Calculated properties

Ti6Cu4In5Pb (Amm2)
functional: GGA-PBEsol
remark: doubtful: the cell and its end members may not have kept one structure
energy of mixing ΔE_mix (reference states: Ti3Cu2In3 and Ti3Cu2Pb3, both in space group P-62m): -7.280 meV per atom